Computed values

Within HSE06, Ge on Hf's site in HfSiO4 in I41/amd (in its lowest form at each charge) (remark: the supercell may bias an open shell's anisotropy; not checked against measurements) is found to have a ΔE_f (q = +1, E_F = E_VBM) at a hydrostatic volume change ΔV/V_0 = -1.5% of -167 meV, a ΔE_f (q = +1, E_F = E_VBM) at a hydrostatic volume change ΔV/V_0 = +1.5% of 149 meV, a formation enthalpy change of the defect in charge state +1 with -2% equibiaxial strain in the (001) plane, Fermi energy at the valence-band edge of -659 meV, a formation enthalpy change of the defect in charge state +1 with +2% equibiaxial strain in the (001) plane, Fermi energy at the valence-band edge of 531 meV, an E_form(ε = -1%) − E_form(ε = 0), uniaxial σ ∥ [100], q = +1, E_F = E_V, lowest-energy orientation of -173 meV and an E_form(ε = +1%) − E_form(ε = 0), uniaxial σ ∥ [100], q = +1, E_F = E_V, lowest-energy orientation of 113 meV.

Within scalar-relativistic r2SCAN, an isolated system of one neutral argon atom and one neutral palladium atom (most stable electronic state found within the spin-unrestricted approach) is found to have a ⟨S^2⟩ at 0.6 Å separation of 0.00, a ⟨S^2⟩ at 0.7 Å separation of 0.00, a ⟨S^2⟩ at 0.8 Å separation of 0.00, a ⟨S^2⟩ at 0.9 Å separation of 0.00, a ⟨S^2⟩ at 1 Å separation of 0.00 and a ⟨S^2⟩ at 1.1 Å separation of 0.00.

the gas-phase dissociation ZrCl(OMe)3⁺ → Zr(OMe)3 + Cl⁺ was studied in ωB97M-V//ωB97X-D3(BJ) (remark: not checked against measurements), where its dissociation energy D_0 equals 8.73 eV.

Within ωB97M-V/SMD//B3LYP-D4 with 12 explicit outer waters, aqueous [Hg(C2H5NO2)(OH)(H2O)]⁺ (seesaw, singlet, ligand bound by 1 amine N and 1 carboxyl O, protonated at carboxyl O; ligand, in any protonation state: glycinate) is found to have a total IAO charge on the outer water molecules of 0.14 e.

An F atom (bonded to Cl; F-Cl 1.71 Å; one of 2 alike) of gaseous chlorine trifluoride (ClF3) (isolated, in vacuum) was studied in RPBE ΔSCF on r2SCAN+rVV10 geometries, where its F 1s core-electron binding energy (CEBE) relative to vacuum after calibration to a single measured line equals 692.25 eV and its ΔBE(F 1s) vs. F bonded to H in HF(g) equals -2.06 eV.

Within r2SCAN, a Ga atom (bonded to 4 O; 3.47 Å from the defect) at an O vacancy (charge 0; the missing O was bonded to 2 In and 1 Ga; nearest metals In at 1.9 Å, In at 1.9 Å, Ga at 3.0 Å, In at 3.1 Å and Ga at 3.5 Å) in InGaZnO4 with an amorphous structure (remark: such values missed their lab check; a learned potential made the glass) is found to have a quadrupole interaction constant C_Q of the ⁷¹Ga nucleus of 15.9 MHz and an EFG tensor asymmetry of 0.78.

wurtzite-type AlN with indium substituted on 8.33% of the cation sites ((0001) epitaxial film, +1% biaxial strain, alloy modeled by one Al44In4N48 SQS) was studied in HSE06 on r2SCAN+rVV10 geometries (remark: this method missed its lab check), where its theoretical electronic band gap (counting any defect levels) equals 4.62 eV.

Within a collision-limit estimate on CCSD(T)//PBE0-D3(BJ) with Lindemann falloff, the gas-phase reaction RuCl4 → RuCl3 + Cl (remark: not checked against measurements; a ground state's spin is unsure; the program warned about an electronic state; the products need a change of spin) is found to have a common logarithm of an upper bound to k in s⁻¹ at 300 °C, N2 bath gas at 100 Pa of -7.3.

CH2CHOH adsorbed on Ru(0001) was studied in rev-vdW-DF2 (remark: this method missed its lab check on binding energies), where its adsorption Gibbs free energy ΔG_ads(T, p) at T = 200 °C and p = 10 Pa, harmonic approximation equals -0.22 eV, its adsorption Gibbs free energy ΔG_ads(T, p) at T = 300 °C and p = 10 Pa, harmonic approximation equals 0.05 eV and its adsorption Gibbs free energy ΔG_ads(T, p) at T = 400 °C and p = 10 Pa, harmonic approximation equals 0.33 eV.

the decomposition of surface-bound HCN to surface-bound CH and nitrogen adatom on Mo(110) was studied in non-spin-polarized r2SCAN+rVV10//rev-vdW-DF2 in VASP (remark: the same calculation in rev-vdW-DF2 missed its lab check; these minima needn't be the lowest), where its forward energy barrier measured from the nearest reactant-side minimum along the reaction path equals 0.622 eV and its reverse barrier from the local minimum just after the transition state equals 1.730 eV.

Within r2SCAN+rVV10, Hf(OEt)4 adsorbed on bare Cu(111) (undissociated, 0.67 molecules/nm²) (remark: this method missed its lab check; counts from the monomer, though the vapour can be largely dimers) is found to have an adsorption energy, defined as E(adsorbate/surface) − E(surface) − E(free adsorbate) of -1.85 eV.

Within r2SCAN (VASP), interstitial H at the intrinsic stacking fault on (111) in Ge in Fd-3m (charge +1, relative to its lowest site in the bulk) (remark: not checked against measurements) is found to have an E_seg (13.1 Å from the fault midplane, coordinated by 2 Ge) of 0.008 eV.

Within rev-vdW-DF2, adsorbed N(CH3)2 on the aluminum-terminated (001) surface of θ-phase CuAl2 precovered by 13.7 oxygen atoms per square nanometer (in-plane cell area 1.46 nm²) (remark: this method missed its lab check on clean surfaces; the surface itself rearranges; the layer rearranges into a lower form than its reference; the layer has a lower arrangement that the search missed; may include a further rebuilding of the surface) is found to have a formation energy (gas-phase references: CH4, NH3, H2) of -0.18 eV and an adsorption energy penalty vs. the clean surface (positive = weaker binding) of -1.03 eV.

the reaction of H2O2 with Si(OSiH3)3–OH (model compound for SiO2) in water that cleaves the Si–O linkage but not the reagent's O–O bond (3 additional explicit H₂O, etchant at 1 mol L⁻¹, associative reaction path) was studied in r2SCAN-D4/SMD//B3LYP-D4 (remark: this method missed its lab check; the change with temperature is unreliable), where its base-10 logarithm of the per-bond Eyring rate in s⁻¹ at 80 °C and an etchant concentration of 1 mol L⁻¹ equals 0.3.

Within a collision-limit estimate on ωB97M(2)//PBE0-D3(BJ), the gas-phase reaction Ti(iPr)(OMe)3 → Ti(OMe)3 + iPr (remark: not checked against measurements) is found to have a log10 k_∞ (s⁻¹), upper bound, 200 °C of -2.2, a log10 k_∞ (s⁻¹), upper bound, 300 °C of 1.9 and a log10 k_∞ (s⁻¹), upper bound, 400 °C of 4.8.

Within r2SCAN, Si segregant at the Ta-terminated Rh(111)/WC-type TaN(0001) coincidence interface (areal solute density 1/1.00 nm⁻², commensurate 16:13 surface cells, θ = 13.9°, ε(TaN) = 1.5%, 1.5%) (remark: this method missed its lab check; an idealized interface, with no sites tried inside the TaN; the host has moments that may be an artifact; the conductor would break within itself first) is found to have a solute-induced change in the work of separation per solute atom in the Rice-Wang model, solute on the Rh side after fracture (negative = embrittling) of -0.62 eV and a change in work of separation per unit area (solute on the Rh fracture surface) of -0.10 J/m^2.